Calculations on a (111)-oriented surface of diamond-cubic Ge (hydrogen-terminated film, 9.9 Å thick) with GGA-PBEsol yield a γ (relative to bulk and molecular H2) of 0.311 J/m².
With MACE-MPA-0 (machine-learned potential), we obtain for a (010)-oriented surface of GeSi in Amm2 (hydrogen-terminated film, 5.9 Å thick) a γ (relative to bulk and molecular H2) of 0.198 J/m².